DFT results

The band of the O-H stretch of hydrogen-bonded OH bonded to Si (the higher in wavenumber of 2 such; one mode per cell) at the reacting site after the step O-H* + SiMe2(NMe2)2 → O-SiMe2(NMe2)* + HNMe2 on alpha-cristobalite SiO2 (101) surface carrying 4.9 × 10¹⁴ single silanols/cm² (1.6 nm² surface cell) was studied in r2SCAN+rVV10 (remark: not checked against measurements; the product may have lower forms), where its absolute IR intensity A per cell (E-field perpendicular to the surface) equals 0.5 km/mol.

The band of the wag of SiH2 bonded to Cl and Si (one mode per cell) at the reacting site after the step SiH2Cl2(g) → SiH2Cl* + Cl* (at the two atoms of one dimer (bare Si and bare Si)) on (001) face of silicon (2×1 structure, rest of the surface covered with H) (2.4 nm² surface cell) was studied in PBEsol (remark: not checked against measurements; the product may have lower forms), where its absolute IR intensity A per cell (E-field perpendicular to the surface) equals 92 km/mol.